Simulation summary

BEEF-vdW gives CoNbGe2 (space group P4/nmm, No. 129) (remark: doubtful: it includes the strain energy of another functional's geometry) a heat of formation of -0.3 eV per atom.

PBEsol predicts that Au10ZnAgSb2 (space group I4/mmm, No. 139) has a heat of formation of 0.0 eV per atom.